compound & symmetry & functional & remark & magnetic moment [μB per atom] \\
\hline
TlI (thallous iodide) & Cmcm & r2SCAN+rVV10 & - & 0.00 \\
SnTiSrBaO$_{6}$ & F-43m & r2SCAN+rVV10 & - & 0.00 \\
Ga$_{2}$GeS$_{5}$ & Imm2 & r2SCAN meta-GGA & - & 0.00 \\
KCuHfS3 & Cmcm & r2SCAN meta-GGA & - & 0.00 \\
GaNS$_{2}$Cl$_{6}$ & Imm2 & r2SCAN+D4 & - & 0.00 \\
PdPbTe & P2$_{1}$3 & r2SCAN+rVV10 & - & 0.00 \\
TiBiSbO$_{6}$ & P-31c & r2SCAN meta-GGA & - & 0.00 \\
Ni$_{2}$Zr$_{2}$HfSc & Cmmm & r2SCAN meta-GGA & - & 0.00 \\
CuPSe & C222$_{1}$ & r2SCAN meta-GGA & - & 0.00 \\
KYO(CO3) & P-6m2 & r2SCAN meta-GGA & - & 0.00 \\
Nb$_{3}$Sc$_{2}$ & I4/mmm & DFT (PBE) & - & 0.00 \\
PdTh$_{2}$C$_{2}$ & I4/mmm & r2SCAN meta-GGA & - & 0.00 \\
SnAg$_{2}$K$_{2}$Te$_{4}$ & Fmm2 & r2SCAN+rVV10 & - & 0.00 \\
Pb$_{2}$Cs$_{2}$S$_{3}$ & I2$_{1}$3 & r2SCAN meta-GGA & - & 0.00 \\
alpha-Ga$_{4}$GeO$_{8}$ & - & r2SCAN meta-GGA & - & 0.00 \\
Ba2SiH6 & P3m1 & r2SCAN meta-GGA & - & 0.00 \\
Rh$_{3}$NdB$_{2}$ & P6/mmm & r2SCAN+rVV10 & 4f moments left out & 0.00 \\
CsCuMg2Te3 & Ama2 & r2SCAN+rVV10 & - & 0.00 \\
ZrTiGe & P4/nmm & r2SCAN meta-GGA & - & 0.00 \\
LuNaK$_{2}$Cl$_{6}$ & Fm-3m & r2SCAN+rVV10 & - & 0.00 \\
ordered LiMg$_{0.5}$Zn$_{0.5}$Ga & I4$_{1}$/amd & r2SCAN meta-GGA & - & 0.00 \\
BiHgK & P4/nmm & r2SCAN+rVV10 & - & 0.00 \\
TaLiOCl$_{4}$ & C2/m & r2SCAN+rVV10 & - & 0.00 \\
OsScY$_{2}$C$_{4}$ & Immm & r2SCAN meta-GGA & - & 0.00 \\